crystal	functional	remark	minimum energy thermochemically required for the reaction at 0 K [eV]
gas-phase dissociative electron attachment e⁻ + AlMe2(O2CH) → AlMe(O2CH)⁻ (rearranged) + CH3	ωB97M-V//ωB97X-D3(BJ)	not checked against measurements	2.61
OH⁻ formation from gaseous HOI by electron-induced ion-pair dissociation with loss of I⁺	ωB97M-V//ωB97X-D3(BJ)	not checked against measurements	10.55